crystal & space group & system & theory & remark & result \\
\hline
Sn3Ti5 & P63/mcm & lead replacing titanium (8-fold site), substituted fraction x = 1/20 & TM & - & density of states within about 0.4 eV of the Fermi level 0.932 states/eV per atom \\
Co6NbTi5 & C2/m & iridium replacing cobalt (next to 5 Co, 2 Nb and 6 Ti), substituted fraction x = 1/12 & PET-OMat-S (machine-learned potential) & - & substitution energy -0.9 eV \\
AlCu4Co3 & P3m1 & - & r²SCAN & - & lattice constant a 2.547 Å; lattice constant c 16.56 Å \\
NbCs2SeCl5 (100) surface & I4mm & d_slab = 3.6 Å & GGA-PBEsol & - & electron affinity 4.3 eV \\
MnTiO4 & Cccm & neutral titanium vacancy defect, 36 atoms per supercell, pure elements as reference & r2SCAN+rVV10 & doubtful: it includes the strain energy of another functional's geometry & formation energy 14.5 eV \\
SnGaMgN3 & Cc & neutral gallium antisite on the tin site, 36 atoms per supercell, pure elements as reference & GGA-PBEsol & - & formation energy 0.6 eV \\
NiMnF6 & R-3 & - & r²SCAN & - & largest spin moment on one atom 2.652 μB \\
ZnNi2Y & Pmma & - & BEEF-vdW & doubtful: it includes the strain energy of another functional's geometry & formation energy -0.4 eV/atom \\
Al5Co (10-10) surface & P-3m1 & d_slab = 7.3 Å & r²SCAN & - & mean distance to the nearest neighbour 2.563 Å; distance between the film's outermost nuclei 7.122 Å; shortest distance between two atoms 2.393 Å \\
L12 Pd3Fe & - & arsenic replacing iron, substituted fraction x = 1/8 & GGA-PBEsol & doubtful & substitution energy -0.5 eV \\
Cr3Mo3Ge2 & R32 & - & SevenNet-l3i5 (machine-learned potential) & - & volume 14 Å³/atom \\
Fe2Mg & P63/mmc & neutral iron vacancy defect (site 2 of 2), cell size N_atoms = 36 & LDA & - & density of states within about 0.4 eV of the Fermi level 1.060 states/eV per atom; spin polarisation near the Fermi level -26.68 %; net spin moment of the cell 47.99 μB; largest spin moment on one atom 2.428 μB \\